Relaxed structures from a DFT study of the reaction O-GeF3* + H2O → O-GeF2(OH)* + HF (co-reactant's ligand exchange; following O-H* + GeF4 → O-GeF3* + HF; the grafted Ge is bonded to one O of the surface) on α-cristobalite SiO2(101) with 4.9 single silanols per nm²

They can include metastable forms, forms that only their symmetry keeps from distorting, and reference structures, such as a clean host or a free molecule. Many lattices were held, and may come from another functional. Learned potentials proposed many of the starting structures, and made any amorphous part.

A slab (3 F, 1 Ge, 17 H, 65 O and 32 Si atoms), relaxed in r2SCAN+rVV10 with the first 40 atoms held:
118
Lattice="12.8567 0 0 -2.0524 12.6918 0 0 0 25" pbc="T T F"
H 7.08 2.814 6
H 3.353 5.987 6
H -0.375 9.16 6
H 8.755 12.333 6
H 1.73 0.184 6.474
H 10.859 3.357 6.474
H 7.132 6.53 6.474
H 3.405 9.703 6.474
O 5.86 1.102 7.332
O 2.133 4.275 7.332
O 11.262 7.448 7.332
O 7.535 10.621 7.332
Si 6.589 2.542 7.355
Si 2.862 5.715 7.355
Si -0.866 8.888 7.355
Si 8.264 12.061 7.355
Si 2.254 0.294 7.843
O 9.266 0.518 7.774
Si 11.383 3.467 7.843
O 5.539 3.691 7.774
Si 7.656 6.64 7.843
O 1.812 6.864 7.774
Si 3.929 9.813 7.843
O 10.942 10.037 7.774
O 0 2.816 7.898
O 9.129 5.989 7.898
O 5.402 9.162 7.898
O 1.675 12.335 7.898
Si 5.232 0.017 8.345
O 2.383 1.84 8.29
Si 1.505 3.19 8.345
O 11.512 5.013 8.29
Si 10.634 6.363 8.345
O 7.785 8.186 8.29
Si 6.907 9.536 8.345
O 4.058 11.358 8.29
O 7.806 2.577 8.414
O 4.078 5.75 8.414
O 0.351 8.923 8.414
O 9.48 12.096 8.414
Si 9.111 1.723 8.846
Si 1.645 8.064 8.845
O 10.41 2.679 8.862
Si 5.38 4.895 8.856
O 6.68 5.852 8.864
O 2.953 9.016 8.872
Si 10.774 11.237 8.85
O -0.77 12.184 8.868
O 1.561 3.826 9.828
O 10.688 7.033 9.807
O 6.911 10.142 9.841
O 5.26 0.595 9.858
O 8.947 1.153 10.344
O 1.394 7.46 10.321
O 10.514 10.672 10.338
O 5.209 4.348 10.369
O 0.193 2.085 11.221
O 9.221 5.363 11.173
Si 10.02 6.768 11.244
Si 4.658 0.39 11.34
Si 0.922 3.529 11.275
Si 6.31 9.961 11.327
O 5.473 8.572 11.399
O 1.796 11.677 11.41
O -0.137 4.697 11.623
O 9.007 7.965 11.598
O 3.656 1.616 11.658
O 5.346 11.214 11.652
Si 1.921 7.609 11.838
Si 11.071 10.814 11.85
Si 9.481 1.41 11.852
Si 5.718 4.559 11.896
O -0.318 10.139 11.906
O 3.402 6.986 11.965
O 10.936 0.753 12.077
O 7.194 3.946 12.11
O 9.621 2.982 12.194
Si 8.744 4.33 12.333
O 5.811 6.123 12.308
O 2.056 9.169 12.261
Si 1.176 10.524 12.349
O -1.609 12.365 12.279
Si 12.489 1.069 12.361
O 2.077 3.56 12.41
O 11.189 6.736 12.362
Si 4.886 7.444 12.396
O 7.502 9.957 12.412
O 5.815 0.406 12.47
Si -0.378 5.842 12.745
O 8.415 0.713 12.829
Si 3.427 2.755 12.791
O 0.915 6.818 12.827
Si 8.793 9.056 12.783
Si 5.158 12.336 12.811
O 4.686 3.765 12.855
O 10.079 10.039 12.856
O -0.169 1.771 13.818
O 8.968 5.03 13.787
O 4.757 8.023 13.922
O 1.193 10.931 13.931
H 9.865 4.976 14.149
H 0.689 1.647 14.245
O 3.126 2.077 14.238
O -0.757 5.148 14.167
O 8.497 8.316 14.188
O 5.156 11.64 14.247
H -0.393 4.273 14.345
H 8.706 7.377 14.264
H 1.625 11.729 14.287
H 5.52 8.36 14.421
H 2.268 9.999 14.743
H 3.855 1.735 14.766
H 3.546 8.95 14.759
O 3.071 9.674 15.251
F 2.892 12.172 15.423
Ge 4.317 11.072 15.655
F 5.422 9.724 15.937
F 4.597 11.758 17.197

A slab (3 F, 1 Ge, 17 H, 65 O and 32 Si atoms), relaxed in r2SCAN+rVV10 with the first 40 atoms held:
118
Lattice="12.8567 0 0 -2.0524 12.6918 0 0 0 25" pbc="T T F"
H 7.08 2.814 6
H 3.353 5.987 6
H -0.375 9.16 6
H 8.755 12.333 6
H 1.73 0.184 6.474
H 10.859 3.357 6.474
H 7.132 6.53 6.474
H 3.405 9.703 6.474
O 5.86 1.102 7.332
O 2.133 4.275 7.332
O 11.262 7.448 7.332
O 7.535 10.621 7.332
Si 6.589 2.542 7.355
Si 2.862 5.715 7.355
Si -0.866 8.888 7.355
Si 8.264 12.061 7.355
Si 2.254 0.294 7.843
O 9.266 0.518 7.774
Si 11.383 3.467 7.843
O 5.539 3.691 7.774
Si 7.656 6.64 7.843
O 1.812 6.864 7.774
Si 3.929 9.813 7.843
O 10.942 10.037 7.774
O 0 2.816 7.898
O 9.129 5.989 7.898
O 5.402 9.162 7.898
O 1.675 12.335 7.898
Si 5.232 0.017 8.345
O 2.383 1.84 8.29
Si 1.505 3.19 8.345
O 11.512 5.013 8.29
Si 10.634 6.363 8.345
O 7.785 8.186 8.29
Si 6.907 9.536 8.345
O 4.058 11.358 8.29
O 7.806 2.577 8.414
O 4.078 5.75 8.414
O 0.351 8.923 8.414
O 9.48 12.096 8.414
Si 9.101 1.72 8.843
Si 5.383 4.893 8.848
O 10.411 2.668 8.869
O 6.68 5.853 8.865
Si 1.651 8.065 8.852
O 2.952 9.023 8.867
Si 10.778 11.237 8.855
O -0.773 12.192 8.867
O 5.25 0.648 9.836
O 1.517 3.79 9.846
O 10.69 7.024 9.813
O 6.927 10.184 9.824
O 8.846 1.139 10.324
O 5.23 4.295 10.341
O 1.471 7.475 10.345
O 10.573 10.655 10.347
O 9.318 5.3 11.205
Si 4.634 0.425 11.307
Si 0.926 3.578 11.332
Si 10.05 6.742 11.262
O 5.508 8.524 11.264
Si 6.307 9.926 11.287
O 1.781 11.713 11.32
O 0.196 2.144 11.436
O 8.991 7.908 11.614
O 3.645 1.641 11.689
O -0.097 4.779 11.672
O 5.295 11.132 11.664
Si 9.465 1.319 11.807
Si 5.785 4.534 11.846
O 10.913 0.622 11.853
Si 1.994 7.674 11.867
Si 11.096 10.822 11.872
O -0.282 10.183 12.022
O 7.251 3.903 12.073
O 3.464 7.042 12.07
O 9.637 2.874 12.199
O 5.892 6.103 12.189
O 2.113 9.243 12.242
Si 8.805 4.251 12.334
O -1.638 12.37 12.303
O 5.828 0.443 12.406
Si 12.38 1.029 12.41
O 2.139 3.671 12.408
O 11.211 6.783 12.386
Si 5 7.44 12.364
O 7.492 9.937 12.384
Si 1.242 10.596 12.357
O 8.444 0.585 12.831
Si 3.462 2.824 12.777
O 4.759 3.776 12.838
Si -0.329 5.934 12.792
O 0.956 6.917 12.848
Si 8.787 9.042 12.755
O 10.083 10.005 12.838
Si 5.114 12.303 12.751
O 9.026 4.914 13.806
O 1.442 11.264 13.832
O 12.2 1.532 13.922
O 5.145 8.037 13.863
H 9.932 4.875 14.15
O -0.682 5.296 14.237
H 6.042 8.173 14.194
O 8.425 8.338 14.177
O 4.924 11.613 14.225
O 3.157 2.24 14.271
H 8.776 7.453 14.332
H -0.054 2.133 14.399
H -0.054 4.664 14.638
H 1.349 10.687 14.597
H 3.781 1.62 14.673
H 1.796 2.971 15.07
O 0.899 3.286 15.327
F 5.066 0.608 15.555
Ge 3.996 11.89 15.625
F 2.977 10.59 16.047
H 0.824 3.153 16.277
F 5.005 12.125 16.969

A slab (2 F, 1 Ge, 16 H, 65 O and 32 Si atoms), relaxed in r2SCAN+rVV10 with the first 40 atoms held:
116
Lattice="12.8567 0 0 -2.0524 12.6918 0 0 0 25" pbc="T T F"
H 7.08 2.814 6
H 3.353 5.987 6
H -0.375 9.16 6
H 8.755 12.333 6
H 1.73 0.184 6.474
H 10.859 3.357 6.474
H 7.132 6.53 6.474
H 3.405 9.703 6.474
O 5.86 1.102 7.332
O 2.133 4.275 7.332
O 11.262 7.448 7.332
O 7.535 10.621 7.332
Si 6.589 2.542 7.355
Si 2.862 5.715 7.355
Si -0.866 8.888 7.355
Si 8.264 12.061 7.355
Si 2.254 0.294 7.843
O 9.266 0.518 7.774
Si 11.383 3.467 7.843
O 5.539 3.691 7.774
Si 7.656 6.64 7.843
O 1.812 6.864 7.774
Si 3.929 9.813 7.843
O 10.942 10.037 7.774
O 0 2.816 7.898
O 9.129 5.989 7.898
O 5.402 9.162 7.898
O 1.675 12.335 7.898
Si 5.232 0.017 8.345
O 2.383 1.84 8.29
Si 1.505 3.19 8.345
O 11.512 5.013 8.29
Si 10.634 6.363 8.345
O 7.785 8.186 8.29
Si 6.907 9.536 8.345
O 4.058 11.358 8.29
O 7.806 2.577 8.414
O 4.078 5.75 8.414
O 0.351 8.923 8.414
O 9.48 12.096 8.414
Si 9.111 1.723 8.846
O 10.41 2.68 8.864
Si 5.379 4.894 8.856
O 6.68 5.85 8.865
Si 1.648 8.064 8.851
O 2.954 9.018 8.869
Si 10.774 11.237 8.851
O -0.772 12.185 8.868
O 5.26 0.615 9.85
O 1.546 3.829 9.825
O 10.677 7.023 9.813
O 6.91 10.157 9.835
O 8.952 1.15 10.344
O 1.435 7.475 10.341
O 10.506 10.663 10.334
O 5.199 4.333 10.362
O 0.164 2.103 11.23
O 9.195 5.353 11.18
Si 9.997 6.758 11.245
Si 4.61 0.378 11.309
Si 0.9 3.545 11.272
O 5.467 8.539 11.329
Si 6.282 9.941 11.302
O 1.747 11.669 11.3
O 3.617 1.605 11.643
O -0.154 4.722 11.613
O 8.978 7.958 11.59
O 5.298 11.174 11.65
Si 11.057 10.813 11.848
Si 9.463 1.402 11.86
Si 5.689 4.534 11.895
Si 1.915 7.653 11.875
O -0.335 10.146 11.925
O 10.919 0.762 12.119
O 7.167 3.928 12.122
O 3.392 7.036 12.083
O 9.586 2.97 12.216
Si 8.714 4.323 12.341
O 5.791 6.101 12.293
O 2.041 9.211 12.288
Si 1.165 10.572 12.343
O -1.638 12.367 12.265
O 5.767 0.383 12.449
Si 12.479 1.078 12.373
O 2.06 3.588 12.399
O 11.154 6.737 12.375
Si 4.913 7.451 12.397
O 7.462 9.951 12.404
Si -0.395 5.86 12.743
O 8.384 0.677 12.811
Si 3.384 2.738 12.782
O 4.656 3.737 12.849
O 0.882 6.852 12.829
Si 8.761 9.058 12.761
O 10.049 10.034 12.847
Si 5.11 12.324 12.772
O -0.143 1.765 13.831
O 8.944 5.027 13.794
O 1.242 11.219 13.825
O 4.989 8.09 13.907
H 9.847 4.97 14.145
H 0.754 1.697 14.191
O 3.032 2.063 14.216
O -0.764 5.155 14.164
O 8.407 8.316 14.163
O 5.078 11.647 14.243
H -0.381 4.288 14.344
H 8.716 7.408 14.276
H 5.881 8.198 14.267
H 1.553 10.618 14.52
H 3.598 1.367 14.574
H 3.666 9.187 14.89
O 3.146 9.841 15.402
Ge 4.03 11.329 15.566
F 2.899 12.604 15.776
F 4.977 11.332 16.981

A slab (2 F, 1 Ge, 16 H, 65 O and 32 Si atoms), relaxed in r2SCAN+rVV10 with the first 40 atoms held:
116
Lattice="12.8567 0 0 -2.0524 12.6918 0 0 0 25" pbc="T T F"
H 7.08 2.814 6
H 3.353 5.987 6
H -0.375 9.16 6
H 8.755 12.333 6
H 1.73 0.184 6.474
H 10.859 3.357 6.474
H 7.132 6.53 6.474
H 3.405 9.703 6.474
O 5.86 1.102 7.332
O 2.133 4.275 7.332
O 11.262 7.448 7.332
O 7.535 10.621 7.332
Si 6.589 2.542 7.355
Si 2.862 5.715 7.355
Si -0.866 8.888 7.355
Si 8.264 12.061 7.355
Si 2.254 0.294 7.843
O 9.266 0.518 7.774
Si 11.383 3.467 7.843
O 5.539 3.691 7.774
Si 7.656 6.64 7.843
O 1.812 6.864 7.774
Si 3.929 9.813 7.843
O 10.942 10.037 7.774
O 0 2.816 7.898
O 9.129 5.989 7.898
O 5.402 9.162 7.898
O 1.675 12.335 7.898
Si 5.232 0.017 8.345
O 2.383 1.84 8.29
Si 1.505 3.19 8.345
O 11.512 5.013 8.29
Si 10.634 6.363 8.345
O 7.785 8.186 8.29
Si 6.907 9.536 8.345
O 4.058 11.358 8.29
O 7.806 2.577 8.414
O 4.078 5.75 8.414
O 0.351 8.923 8.414
O 9.48 12.096 8.414
Si 10.775 11.238 8.847
Si 9.111 1.722 8.851
O 10.411 2.679 8.864
Si 5.378 4.892 8.855
O 6.68 5.849 8.864
Si 1.649 8.062 8.851
O 2.95 9.023 8.869
O -0.769 12.185 8.87
O 1.551 3.854 9.81
O 10.69 7.025 9.811
O 6.911 10.17 9.833
O 5.215 0.61 9.85
O 5.205 4.304 10.35
O 1.442 7.465 10.337
O 10.525 10.664 10.335
O 8.961 1.159 10.357
O 0.238 2.102 11.227
O 9.239 5.34 11.182
Si 10.026 6.753 11.249
Si 0.924 3.569 11.263
O 5.492 8.542 11.32
Si 6.305 9.938 11.311
Si 4.652 0.44 11.35
O 1.834 11.709 11.499
O -0.161 4.714 11.611
O 9.004 7.949 11.596
O 3.636 1.64 11.702
O 5.321 11.165 11.691
Si 11.082 10.817 11.842
Si 9.511 1.396 11.866
Si 5.728 4.534 11.87
Si 1.96 7.619 11.863
O -0.304 10.146 11.924
O 3.438 7.008 12.034
O 10.98 0.774 12.086
O 7.2 3.905 12.083
O 9.617 2.962 12.242
O 5.858 6.103 12.215
Si 8.737 4.312 12.337
O 2.066 9.182 12.275
O -1.59 12.365 12.267
O 5.889 0.517 12.389
Si 12.535 1.085 12.367
O 2.093 3.661 12.371
O 11.19 6.75 12.373
Si 4.957 7.436 12.385
O 7.501 9.948 12.397
Si 1.193 10.528 12.379
Si -0.37 5.857 12.743
O 8.485 0.628 12.844
Si 3.4 2.813 12.808
O 0.924 6.828 12.823
Si 8.796 9.053 12.765
O 10.086 10.035 12.846
Si 5.152 12.347 12.775
O 4.697 3.777 12.86
O -0.095 1.767 13.827
O 8.936 5.036 13.785
O 5.011 8.011 13.895
O 1.192 11.05 13.944
H 0.815 1.767 14.164
H 9.813 4.941 14.183
O -0.739 5.167 14.171
H 8.703 7.383 14.25
O 8.488 8.322 14.179
O 3.002 2.206 14.253
H 5.866 8.23 14.28
O 4.927 11.705 14.252
H -0.331 4.318 14.375
H 0.801 10.443 14.581
H 3.64 1.647 14.737
H 2.013 12.234 14.819
O 4.554 0.221 15.344
Ge 4.138 12.392 15.633
F 7.038 1.061 16.213
F 4.193 11.2 16.85

A slab (2 F, 1 Ge, 16 H, 65 O and 32 Si atoms), relaxed in r2SCAN+rVV10 with the first 40 atoms held:
116
Lattice="12.8567 0 0 -2.0524 12.6918 0 0 0 25" pbc="T T F"
H 7.08 2.814 6
H 3.353 5.987 6
H -0.375 9.16 6
H 8.755 12.333 6
H 1.73 0.184 6.474
H 10.859 3.357 6.474
H 7.132 6.53 6.474
H 3.405 9.703 6.474
O 5.86 1.102 7.332
O 2.133 4.275 7.332
O 11.262 7.448 7.332
O 7.535 10.621 7.332
Si 6.589 2.542 7.355
Si 2.862 5.715 7.355
Si -0.866 8.888 7.355
Si 8.264 12.061 7.355
Si 2.254 0.294 7.843
O 9.266 0.518 7.774
Si 11.383 3.467 7.843
O 5.539 3.691 7.774
Si 7.656 6.64 7.843
O 1.812 6.864 7.774
Si 3.929 9.813 7.843
O 10.942 10.037 7.774
O 0 2.816 7.898
O 9.129 5.989 7.898
O 5.402 9.162 7.898
O 1.675 12.335 7.898
Si 5.232 0.017 8.345
O 2.383 1.84 8.29
Si 1.505 3.19 8.345
O 11.512 5.013 8.29
Si 10.634 6.363 8.345
O 7.785 8.186 8.29
Si 6.907 9.536 8.345
O 4.058 11.358 8.29
O 7.806 2.577 8.414
O 4.078 5.75 8.414
O 0.351 8.923 8.414
O 9.48 12.096 8.414
Si 1.648 8.063 8.849
Si 10.777 11.24 8.843
Si 9.11 1.72 8.853
O 10.41 2.677 8.864
Si 5.378 4.892 8.855
O 6.679 5.849 8.865
O 2.951 9.023 8.87
O -0.769 12.186 8.869
O 1.56 3.858 9.808
O 10.663 7.02 9.818
O 6.933 10.163 9.834
O 5.22 0.609 9.851
O 1.431 7.475 10.338
O 10.537 10.663 10.329
O 8.957 1.14 10.355
O 5.194 4.313 10.353
O 0.232 2.105 11.205
O 9.26 5.335 11.236
Si 0.929 3.565 11.257
Si 10.033 6.755 11.278
O 5.494 8.53 11.303
Si 6.332 9.914 11.308
Si 4.671 0.423 11.354
O 1.877 11.679 11.5
O -0.148 4.712 11.612
O 3.643 1.606 11.721
O 9.016 7.948 11.654
O 5.332 11.134 11.682
Si -1.747 10.831 11.827
Si 9.518 1.37 11.862
Si 5.73 4.517 11.872
Si 1.97 7.605 11.857
O -0.281 10.144 11.906
O 3.452 6.991 11.989
O 10.992 0.749 12.066
O 7.199 3.878 12.052
O 9.614 2.933 12.233
O -1.549 12.381 12.239
Si 12.544 1.083 12.344
O 5.855 6.081 12.255
O 2.088 9.164 12.299
O 5.915 0.502 12.385
O 2.1 3.636 12.366
Si 8.732 4.283 12.356
O 11.226 6.759 12.37
Si 4.967 7.422 12.367
O 7.507 9.914 12.412
Si 1.212 10.512 12.379
Si -0.353 5.85 12.75
O 8.508 0.583 12.85
Si 3.404 2.792 12.812
O 0.953 6.809 12.829
Si 8.84 9.078 12.81
O 10.11 10.082 12.841
Si 5.168 12.316 12.765
O 4.702 3.752 12.859
O -0.097 1.769 13.805
O 8.853 4.94 13.832
O 5.143 7.963 13.885
O 1.195 11.043 13.941
H 4.92 8.872 14.106
H 0.807 1.764 14.154
H 9.739 5.044 14.204
O -0.714 5.158 14.174
O 4.914 11.623 14.222
O 3.005 2.198 14.263
H -0.369 4.274 14.345
O 8.739 8.446 14.289
H 8.102 7.741 14.442
H 0.715 10.484 14.563
H 3.651 1.659 14.755
H 2.004 12.24 14.818
O 4.581 0.203 15.339
Ge 4.121 12.261 15.631
F 7.093 0.811 16.342
F 4.064 10.95 16.725

A slab (2 F, 1 Ge, 16 H, 65 O and 32 Si atoms), relaxed in r2SCAN+rVV10 with the first 40 atoms held:
116
Lattice="12.8567 0 0 -2.0524 12.6918 0 0 0 25" pbc="T T F"
H 7.08 2.814 6
H 3.353 5.987 6
H -0.375 9.16 6
H 8.755 12.333 6
H 1.73 0.184 6.474
H 10.859 3.357 6.474
H 7.132 6.53 6.474
H 3.405 9.703 6.474
O 5.86 1.102 7.332
O 2.133 4.275 7.332
O 11.262 7.448 7.332
O 7.535 10.621 7.332
Si 6.589 2.542 7.355
Si 2.862 5.715 7.355
Si -0.866 8.888 7.355
Si 8.264 12.061 7.355
Si 2.254 0.294 7.843
O 9.266 0.518 7.774
Si 11.383 3.467 7.843
O 5.539 3.691 7.774
Si 7.656 6.64 7.843
O 1.812 6.864 7.774
Si 3.929 9.813 7.843
O 10.942 10.037 7.774
O 0 2.816 7.898
O 9.129 5.989 7.898
O 5.402 9.162 7.898
O 1.675 12.335 7.898
Si 5.232 0.017 8.345
O 2.383 1.84 8.29
Si 1.505 3.19 8.345
O 11.512 5.013 8.29
Si 10.634 6.363 8.345
O 7.785 8.186 8.29
Si 6.907 9.536 8.345
O 4.058 11.358 8.29
O 7.806 2.577 8.414
O 4.078 5.75 8.414
O 0.351 8.923 8.414
O 9.48 12.096 8.414
Si 9.111 1.722 8.846
Si 10.774 11.237 8.85
O 10.409 2.68 8.864
Si 5.379 4.894 8.856
O 6.68 5.851 8.865
Si 1.648 8.065 8.851
O 2.954 9.019 8.87
O -0.772 12.185 8.868
O 5.261 0.615 9.849
O 1.544 3.828 9.826
O 10.676 7.023 9.814
O 6.909 10.158 9.835
O 8.952 1.144 10.342
O 1.437 7.477 10.341
O 10.509 10.66 10.333
O 5.199 4.333 10.362
O 0.159 2.107 11.234
O 9.195 5.355 11.185
Si 9.996 6.76 11.246
Si 4.612 0.38 11.309
Si 0.899 3.547 11.275
O 5.471 8.539 11.33
Si 6.282 9.943 11.303
O 1.749 11.671 11.301
O 3.619 1.607 11.643
O -0.151 4.727 11.618
O 8.98 7.961 11.592
O 5.296 11.173 11.653
Si 11.061 10.814 11.846
Si 9.464 1.397 11.857
Si 5.691 4.533 11.895
Si 1.918 7.655 11.874
O -0.331 10.145 11.924
O 10.919 0.755 12.118
O 7.168 3.926 12.123
O 3.394 7.037 12.082
O 9.587 2.967 12.207
Si 8.716 4.318 12.341
O 5.794 6.101 12.292
O 2.046 9.213 12.287
Si 1.168 10.573 12.343
O -1.633 12.368 12.258
O 5.769 0.386 12.45
Si 12.478 1.076 12.373
O 2.06 3.587 12.401
O 11.155 6.741 12.376
Si 4.916 7.45 12.397
O 7.464 9.957 12.402
Si -0.393 5.867 12.745
O 8.385 0.675 12.811
Si 3.386 2.739 12.783
O 4.656 3.739 12.849
O 0.884 6.858 12.83
Si 8.763 9.064 12.761
O 10.053 10.037 12.846
Si 5.11 12.324 12.775
O -0.146 1.753 13.836
O 8.948 5.012 13.798
O 1.245 11.217 13.826
O 4.991 8.088 13.908
H 9.852 4.957 14.145
H 0.751 1.683 14.195
O 3.037 2.064 14.218
O -0.765 5.17 14.169
O 8.405 8.328 14.165
O 5.075 11.651 14.247
H 8.737 7.432 14.299
H 5.883 8.195 14.269
H -0.353 4.324 14.376
H 1.558 10.617 14.52
H 3.605 1.371 14.576
H 3.667 9.189 14.894
O 3.148 9.841 15.409
Ge 4.03 11.331 15.572
F 2.896 12.602 15.785
F 4.978 11.335 16.987

A slab (2 F, 1 Ge, 16 H, 65 O and 32 Si atoms), relaxed in r2SCAN+rVV10 with the first 40 atoms held:
116
Lattice="12.8567 0 0 -2.0524 12.6918 0 0 0 25" pbc="T T F"
H 7.08 2.814 6
H 3.353 5.987 6
H -0.375 9.16 6
H 8.755 12.333 6
H 1.73 0.184 6.474
H 10.859 3.357 6.474
H 7.132 6.53 6.474
H 3.405 9.703 6.474
O 5.86 1.102 7.332
O 2.133 4.275 7.332
O 11.262 7.448 7.332
O 7.535 10.621 7.332
Si 6.589 2.542 7.355
Si 2.862 5.715 7.355
Si -0.866 8.888 7.355
Si 8.264 12.061 7.355
Si 2.254 0.294 7.843
O 9.266 0.518 7.774
Si 11.383 3.467 7.843
O 5.539 3.691 7.774
Si 7.656 6.64 7.843
O 1.812 6.864 7.774
Si 3.929 9.813 7.843
O 10.942 10.037 7.774
O 0 2.816 7.898
O 9.129 5.989 7.898
O 5.402 9.162 7.898
O 1.675 12.335 7.898
Si 5.232 0.017 8.345
O 2.383 1.84 8.29
Si 1.505 3.19 8.345
O 11.512 5.013 8.29
Si 10.634 6.363 8.345
O 7.785 8.186 8.29
Si 6.907 9.536 8.345
O 4.058 11.358 8.29
O 7.806 2.577 8.414
O 4.078 5.75 8.414
O 0.351 8.923 8.414
O 9.48 12.096 8.414
Si 9.11 1.724 8.848
Si 1.643 8.063 8.85
Si 10.779 11.239 8.848
O 10.41 2.679 8.864
Si 5.378 4.893 8.858
O 6.68 5.85 8.865
O 2.954 9.012 8.87
O -0.771 12.19 8.867
O 5.275 0.615 9.848
O 1.549 3.84 9.818
O 10.671 7.026 9.813
O 6.919 10.122 9.854
O 1.362 7.487 10.329
O 10.555 10.67 10.342
O 8.949 1.16 10.351
O 5.2 4.319 10.359
O 0.162 2.106 11.206
O 9.21 5.346 11.186
Si 4.639 0.359 11.308
Si 0.9 3.547 11.26
Si 10.013 6.749 11.252
Si 6.296 9.912 11.327
O 1.806 11.632 11.295
O 5.491 8.518 11.403
O 3.616 1.563 11.641
O -0.16 4.713 11.611
O 8.994 7.946 11.623
O 5.326 11.161 11.658
Si 1.92 7.612 11.842
Si 9.466 1.402 11.868
Si 5.685 4.521 11.895
O 3.387 6.956 11.886
Si -1.75 10.845 11.853
O -0.291 10.178 11.988
O 10.925 0.762 12.109
O 7.169 3.92 12.115
O 9.585 2.968 12.244
Si 8.71 4.322 12.346
O 5.776 6.078 12.305
O 2.06 9.162 12.293
O -1.61 12.399 12.27
Si 12.481 1.097 12.363
O 2.067 3.579 12.379
O 11.177 6.738 12.373
Si 4.851 7.406 12.409
O 7.485 9.941 12.438
Si 1.238 10.549 12.356
O 5.79 0.373 12.451
Si -0.381 5.847 12.746
O 8.397 0.664 12.823
Si 3.38 2.715 12.759
O 4.66 3.696 12.84
O 0.908 6.819 12.83
Si 8.818 9.08 12.759
O 10.085 10.07 12.838
Si 5.123 12.306 12.784
O -0.147 1.808 13.812
O 8.93 5.05 13.792
O 1.392 11.248 13.82
O 4.67 7.938 13.908
H 0.755 1.758 14.163
O 3.005 2.027 14.188
H 9.829 4.99 14.15
O -0.762 5.139 14.163
O 8.588 8.37 14.219
H -0.413 4.253 14.321
H 8.666 7.406 14.253
O 5.021 11.631 14.261
H 3.477 1.223 14.43
H 5.327 8.426 14.439
H 1.534 10.673 14.576
F 7.771 11.794 15.045
H 7.265 9.052 15.12
O 6.387 9.374 15.439
Ge 6.238 11.104 15.378
F 5.74 11.668 16.906
